We ran r2SCAN meta-GGA on Al4IrSr (space group No. 51) and found that its interband ε2 (3 eV) is 16 and its interband ε2 (5 eV) is 7.3. We ran r2SCAN meta-GGA on Mo3Ta3N4 (space group No. 99) and found that its interband ε2 (0.5 eV) is 33, its interband ε2 (0.75 eV) is 27, its interband ε2 (1 eV) is 27, its interband ε2 (1.25 eV) is 24, its interband ε2 (1.5 eV) is 23 and its interband ε2 (2 eV) is 17.